Task: estimate the DFT-LDA result for CaHfO₃ perovskite ((001)-oriented film under -1% biaxial strain, space group P21/m, pseudocubic setting with a ≤ b) (remark: the same calculation in PBEsol on the r2SCAN+rVV10 structure missed its lab check).
Answer: aa component of the electronic dielectric tensor 4.50, electronic dielectric constant ε∞ along b 4.41 and ε∞ along c 4.52